Calculated properties

(010)-oriented indium monoiodide surface (Cmcm, #63), film 18.7 angstroms in thickness
functional: LDA
E_vac − E_CBM: 3.6 eV

HfSe2, sheet
functional: HSE06@PBE
E_vac − E_CBM: 5.1 eV

PtHfSe4, two-dimensional structure
functional: r²SCAN+rVV10
E_vac − E_CBM: 4.6 eV

(010)-oriented ordered GaAs0.8Sb0.2 surface (Imm2, #44), film 10.2 angstroms in thickness
functional: r²SCAN
E_vac − E_CBM: 4.2 eV

(11-20)-oriented ordered Sc0.75In0.25N surface (R-3m, #166), film 6.5 angstroms in thickness
functional: optB88-vdW
E_vac − E_CBM: 3.4 eV

ordered GaTe0.5Se0.5 (R3m, #160), two-dimensional structure, number of layers: 2
functional: HSE06@PBE
remark: doubtful
E_vac − E_CBM: 3.6 eV

(11-20)-oriented Al2InN3 surface (P3m1, #156), film 9.8 angstroms in thickness
functional: r²SCAN
E_vac − E_CBM: 3.8 eV

ordered Sn0.5Ge0.5SeS, two-dimensional structure
functional: HSE06@PBE
E_vac − E_CBM: 5.4 eV